Computed values

With DFT-r2SCAN, we obtain for orthorhombic Cu2GaPS3Si (#31) an energy above competing phases of 53 meV/atom.

With DFT-r2SCAN, we obtain for RbSrBi (P4/nmm) an energy above competing phases of 18 meV/atom.

Calculations on triclinic Ba4MnO5 (#2) with r2SCAN+U yield an energy above competing phases of 46 meV/atom.

Calculations on hexagonal CaSnZn (#186) with DFT-PBE yield an energy above competing phases of -58 meV/atom.

Calculations on triclinic CrF3O3W (#1) with r2SCAN+U yield an energy above competing phases of 109 meV/atom.

Calculations on triclinic Cu4Pt5Sb (#2) with DFT-r2SCAN yield an energy above competing phases of 2 meV/atom and a states at Fermi level of 0.37 per eV per atom.

With DFT-r2SCAN, we obtain for Pa8Ni6In (R-3) an energy above competing phases of 49 meV/atom and a states at Fermi level of 1.19 per eV per atom.

With DFT-r2SCAN, we obtain for orthorhombic CoCsS2 (#71) an energy above competing phases of 2 meV/atom.

Calculations on monoclinic BrCl5V3 (#8) with DFT-r2SCAN yield an energy above competing phases of 34 meV/atom.

With r2SCAN+U, we obtain for KCoMnF7 (Imma) an energy above competing phases of 25 meV/atom.

With DFT-PBE, we obtain for rock-salt InAs (Fm-3m) an energy above competing phases of 201 meV/atom.

Calculations on Y2Ir3Si5 (Ibam) with DFT-r2SCAN yield an energy above competing phases of -43 meV/atom and a states at Fermi level of 0.33 per eV per atom.

With DFT-r2SCAN, we obtain for hexagonal Ni3P2SiW3 (#189) an energy above competing phases of 70 meV/atom.

Calculations on Co2VO5 (C2/c) with r2SCAN+U yield an energy above competing phases of 66 meV/atom.

With r2SCAN+rVV10, we obtain for Th2HfTe7 (P21/m) an energy above competing phases of 54 meV/atom.

With DFT-r2SCAN, we obtain for cubic K2O6OsTa (#225) an energy above competing phases of 9 meV/atom.